DFT results

Within r2SCAN-D4//ωB97X-D3(BJ), the gas-phase dissociative ionization e⁻ + PhNHMe → C7H8N⁺ (SMILES C[N]c1ccccc1) + H + 2 e⁻ (parent molecule: N-methylaniline) is found to have a thermochemical threshold energy at 0 K of 11.25 eV.
the gas-phase dissociative electron attachment e⁻ + BMe(OMe)2 → B(OMe)2⁻ + CH3 was studied in PBE0-D3(BJ)//ωB97X-D3(BJ) (remark: not checked against measurements), where its thermochemical threshold energy at 0 K equals 4.06 eV.
Within B2GP-PLYP-D3(BJ)//ωB97X-D3(BJ), the gas-phase ion-pair formation e⁻ + CoCp(PH3) → Co(PH3)⁺ + Cp⁻ + e⁻ (remark: not checked against measurements) is found to have a thermochemical threshold energy at 0 K of 7.99 eV.
Within B2GP-PLYP-D3(BJ)//ωB97X-D3(BJ), the EI fragmentation Si(NCO)2 + e⁻ → [NCO]⁺ + Si(NCO) + 2e⁻ (gas phase) (remark: not checked against measurements) is found to have a thermochemical threshold energy at 0 K of 16.54 eV.
the EI fragmentation InF2(NH2) + e⁻ → [NH2]⁺ + InF2 + 2e⁻ (gas phase) was studied in r2SCAN-D4//ωB97X-D3(BJ) (remark: not checked against measurements), where its thermochemical threshold energy at 0 K equals 13.72 eV.
Within ωB97M-V//ωB97X-D3(BJ), the gas-phase DEA reaction SbHF + e⁻ → SbF⁻ + H (remark: not checked against measurements) is found to have a thermochemical threshold energy at 0 K of 1.25 eV.
the gas-phase dissociative electron attachment e⁻ + Se(OH)(OMe) → Se(OMe)⁻ + OH was studied in PBE0-D3(BJ)//ωB97X-D3(BJ) (remark: not checked against measurements), where its thermochemical threshold energy at 0 K equals 1.03 eV.
the gas-phase ion-pair formation e⁻ + SiH2Me2 → SiH2Me⁺ + CH3⁻ + e⁻ was studied in B2GP-PLYP-D3(BJ)//ωB97X-D3(BJ) (remark: not checked against measurements), where its thermochemical threshold energy at 0 K equals 11.07 eV.
Within r2SCAN-D4//ωB97X-D3(BJ), the gas-phase ion-pair formation e⁻ + ReO2(OMe) → ReO(OMe)⁺ + O⁻ + e⁻ (remark: not checked against measurements) is found to have a thermochemical threshold energy at 0 K of 13.57 eV.
the gas-phase ion-pair dissociation e⁻ + CoClBr → CoCl⁺ + Br⁻ + e⁻ was studied in ωB97M-V//ωB97X-D3(BJ) (remark: not checked against measurements), where its thermochemical threshold energy at 0 K equals 9.02 eV.
the gas-phase dissociative electron attachment e⁻ + MoCl5(SMe) → MoCl5 + SMe⁻ was studied in B2GP-PLYP-D3(BJ)//ωB97X-D3(BJ) (remark: not checked against measurements), where its thermochemical threshold energy at 0 K equals -0.89 eV.
Within CCSD(T)//ωB97X-D3(BJ), the gas-phase dissociative ionization e⁻ + BH(NEtMe) → B(NEtMe) + H⁺ + 2 e⁻ (remark: not checked against measurements) is found to have a thermochemical threshold energy at 0 K of 16.50 eV.
the gas-phase electron-impact dissociative ionization e + AlOI → AlI⁺ + O + 2e was studied in B2GP-PLYP-D3(BJ)//ωB97X-D3(BJ) (remark: not checked against measurements), where its thermochemical threshold energy at 0 K equals 13.11 eV.
Within ωB97M-V//ωB97X-D3(BJ), the Rh(CO)2 + I⁻ channel of DEA to gaseous RhI(CO)2 (remark: not checked against measurements) is found to have a thermochemical threshold energy at 0 K of -0.39 eV.
the gas-phase dissociative ionization e⁻ + SiMe3Et → SiMe2Et + CH3⁺ + 2 e⁻ was studied in r2SCAN-D4//ωB97X-D3(BJ) (remark: not checked against measurements), where its thermochemical threshold energy at 0 K equals 13.77 eV.
the gas-phase dissociative electron attachment e⁻ + BMe2(NMe2) → BMe2⁻ + NMe2 was studied in CCSD(T)//ωB97X-D3(BJ) (remark: not checked against measurements), where its thermochemical threshold energy at 0 K equals 5.17 eV.
Within CCSD(T)//ωB97X-D3(BJ), the gas-phase ion-pair formation e⁻ + SiMe3F → SiMe3⁺ + F⁻ + e⁻ (remark: not checked against measurements) is found to have a thermochemical threshold energy at 0 K of 9.81 eV.
Within r2SCAN-D4//ωB97X-D3(BJ), the gas-phase dissociative ionization e⁻ + GaMe2(OPh) → GaMe2 + OPh⁺ + 2 e⁻ (remark: not checked against measurements) is found to have a thermochemical threshold energy at 0 K of 12.07 eV.
the gas-phase dissociative electron attachment e⁻ + InH2(NEt2) → InH2 + NEt2⁻ was studied in B2GP-PLYP-D3(BJ)//ωB97X-D3(BJ) (remark: not checked against measurements), where its thermochemical threshold energy at 0 K equals 2.08 eV.
Within r2SCAN-D4//ωB97X-D3(BJ), the dissociative (e,2e) reaction of gas-phase GaCl(NH3) leading to neutral Ga(NH3) and the Cl⁺ ion (remark: not checked against measurements) is found to have a thermochemical threshold energy at 0 K of 17.83 eV.
Within r2SCAN-D4//ωB97X-D3(BJ), the gas-phase dissociative ionization e⁻ + MoCl2(OMe) → MoCl2 + OCH3⁺ (rearranged) + 2 e⁻ (remark: not checked against measurements) is found to have a thermochemical threshold energy at 0 K of 11.22 eV.
Within ωB97M-V//ωB97X-D3(BJ), the gas-phase dissociative ionization e⁻ + SiCl2I → SiCl2 + I⁺ + 2 e⁻ (remark: not checked against measurements) is found to have a thermochemical threshold energy at 0 K of 11.50 eV.
Within r2SCAN-D4//ωB97X-D3(BJ), the gas-phase DEA reaction WCl2 + e⁻ → WCl⁻ + Cl (remark: not checked against measurements; a ground state's spin is unsure) is found to have a thermochemical threshold energy at 0 K of 3.27 eV.
Within r2SCAN-D4//ωB97X-D3(BJ), the gas-phase dissociative electron attachment e⁻ + InMe(NMe2)2 → InMe(NMe2)⁻ + NMe2 (remark: not checked against measurements) is found to have a thermochemical threshold energy at 0 K of 0.61 eV.